Computed values

GaN, defect pair of an iron substitutional on gallium and interstitial nitrogen, charge 0, spin 2, about Cs symmetry, nucleus: Fe with 5 N at 1.77 to 2.06 Å, part of the defect and with the most spin by r2SCAN on HSE06 geometries => integrated spin magnetization in the atom's Voronoi volume 3.257 electrons
reaction Al(N(CH3)2)3* → Al(N(CH3)2)2* + N(CH3)2* on Al/Sc-terminated Al3Sc(111) precovered with 2.0 Me-amd per nm², 2.03 nm² cell, Me-amd: N,N'-dimethylacetamidinate by r2SCAN+rVV10//rev-vdW-DF2 (remark: the same calculation in rev-vdW-DF2 missed its lab check on clean surfaces' barriers) => ETS − EIS, with the adsorbed reactant as initial state 0.71 eV, transition-state energy referenced to the vapor-phase reactant -0.97 eV, difference in gas-referenced transition-state energy between the covered and clean surfaces (covered − clean) 0.65 eV
single Co adatom on Mo(110) with 0.25 ML Sb substituted into the top layer by RPBE (remark: not checked against measurements; the adatom is metastable, as it's lower once it enters or rearranges the surface; functionals disagree on its spin; the added element's arrangement is assumed) => adatom migration barrier for hopping in the most favorable direction 0.877 eV, E_exch, barrier for swapping with a top-layer atom 0.244 eV
V_N near the Al2O3/Al0.25Ga0.75N(0001) interface, 0.9 Å into the Al0.25Ga0.75N from interface 2, the N face, (000-1), of Al0.25Ga0.75N against Al2O3, at a site bonded to 1 Al + 3 Ga by DFT-r2SCAN (remark: one site in one model; one charge is only metastable; the same calculation in HSE06 missed its lab check) => thermodynamic charge transition level ε(+1/0) referenced to the Al0.25Ga0.75N valence band maximum 2.98 eV, thermodynamic charge transition level ε(0/-1) referenced to the Al0.25Ga0.75N valence band maximum 3.43 eV
HCOOH* → HCOO* + H* on acac-precovered Ir(111) (3.1 acac/nm²), 1.61 nm² cell, acac: acetylacetonate by RPBE//rev-vdW-DF2 (remark: the layer rearranges into a lower form than its reference; the layer has a lower arrangement that the search missed; counts from the reactant's rearranged layer; the top may be too high, as its layer is in a higher form than the reactant's; the search may have missed a lower arrangement of the layer) => ETS − EIS, with the adsorbed reactant as initial state 2.02 eV
(101) surface of α-cristobalite SiO2 with 4.9 Q³ silanols per nm², reaction O-B(OMe)2* + H2O → O-B(OH)(OMe)* + MeOH (co-reactant's ligand exchange; following O-H* + B(OMe)3 → O-B(OMe)2* + MeOH; the grafted B is bonded to one O of the surface), 1.63 nm² cell by r2SCAN+rVV10 => lower bound on the imaginary barrier frequency ω‡ 884 cm^-1
Zn-Zr co-doped wurtzite GaN with 8.33% Zn and 8.33% Zr on the cation sites, (0001) film at +2% biaxial strain, one quasi-random Ga40Zn4Zr4N48 cell, lowest unconstrained path found for polarization reversal in 48 formula units by HSE06 on r2SCAN+rVV10 geometries => theoretical band-gap energy (at the transition state) 2.55 eV
AlV2C (P6_3/mmc), one Cl atom captured by the C monovacancy, Cl next to 6 V, including the vacancy's formation, Cl taken from Cl2 gas, removed C referred to the pure element by DFT-r2SCAN (remark: not checked against measurements) => solution energy E_sol excluding zero-point energy 3.80 eV, dissolution energy including zero-point vibrational energy 3.86 eV